First-principles data

trifluorosilane (space group P6_3, hexagonal) (at 8 GPa) was studied in HSE06+D3, where its theoretical VBM–CBM gap equals 10.6 eV.
Within HISS, YOs2GeP (space group I4mm, tetragonal) is found to have a theoretical VBM–CBM gap of 0.0 eV.
Within TM, VNi (space group P4/mmm, tetragonal) (+1% uniaxial strain along [001]) is found to have a theoretical VBM–CBM gap of 0.0 eV.
chlorine (space group I-43m, cubic) was studied in mBEEF, where its theoretical VBM–CBM gap equals 2.7 eV.
Within hybrid DFT (HSE06), YNiSb (space group F-43m) (-1.6% biaxial strain in the (001) plane) is found to have a theoretical VBM–CBM gap of 0.4 eV.
Mg3CdSn2O6 (space group P4mm, tetragonal) was studied in HSEsol, where its theoretical VBM–CBM gap equals 0.9 eV.
Within r2SCANh+SOC, CaSn2S3 (space group P-3m1, trigonal) is found to have a theoretical VBM–CBM gap of 1.0 eV.
Au2ClF3 (space group C2, monoclinic) (+1.8% shear strain between [001] and [010]) was studied in rVV10, where its theoretical VBM–CBM gap equals 0.0 eV.
Zr3As4 (space group I-43d, cubic) (-2.4% uniaxial strain along [001]) was studied in hybrid DFT (HSE06), where its theoretical VBM–CBM gap equals 0.0 eV.
Within DD-r2SCANH, NaAg3HfTe4 (space group P-43m) is found to have a theoretical VBM–CBM gap of 2.9 eV.
Within hybrid DFT (HSE06), Ti3SbO2 (space group P-3m1, trigonal) (at 12 GPa) is found to have a theoretical VBM–CBM gap of 0.0 eV.
GeSiO4 (space group C2221) (+0.5% biaxial strain in the (010) plane) was studied in HSE06@PBE, where its theoretical VBM–CBM gap equals 6.3 eV.
wurtzite aluminium phosphide (space group P6_3mc, hexagonal) (-1.5% biaxial strain in the (0001) plane) was studied in GW (G₀W₀@PBEsol), where its theoretical VBM–CBM gap equals 2.7 eV. Experiment gives unstrained AlP (zincblende, F-43m) a band gap of 2.41 eV (300 K, indirect).
MgAlInS2Te2 (space group C2) was studied in HSE06@PBE, where its theoretical VBM–CBM gap equals 2.2 eV.
Within TPSS, IrB2 (space group Pmmn) is found to have a theoretical VBM–CBM gap of 0.0 eV.
Within hybrid DFT (HSE06), SnPbSSe (space group Pm, monoclinic) is found to have a theoretical VBM–CBM gap of 1.2 eV.
Sn2SiSSe5 (space group P3m1) was studied in r2SCAN+rVV10, where its theoretical VBM–CBM gap equals 0.5 eV.
Sn4Cd4Te3Se5 (space group Cmm2, orthorhombic) was studied in hybrid DFT (HSE06), where its theoretical VBM–CBM gap equals 0.6 eV.
InGa2BP4 (space group P1, triclinic) was studied in sX-LDA, where its theoretical VBM–CBM gap equals 0.8 eV.
Ga3B2As4Sb (space group Cm) (on the lattice of In3B2As4Sb) was studied in GW (G₀W₀@r2SCAN), where its theoretical VBM–CBM gap equals 0.8 eV.
Within hybrid DFT (HSE06), Ba2Al2O5 (space group P4/mmm) (at 20 GPa) (remark: doubtful: two programs disagree under PBEsol) is found to have a theoretical VBM–CBM gap of 2.6 eV.
ZrPd2Sb (space group P6_3/mmc, hexagonal) was studied in PBEsol+SOC, where its theoretical VBM–CBM gap equals 0.0 eV.
GeBi2S2Te2 (space group Pmm2, orthorhombic) (at 0.5 GPa) was studied in hybrid DFT (HSE06), where its theoretical VBM–CBM gap equals 0.0 eV.
Within DFT-PBEsol, Cs2H2Te (space group C2/c, monoclinic) (+2% biaxial strain in the (010) plane, other dimensions held) is found to have a theoretical VBM–CBM gap of 2.6 eV.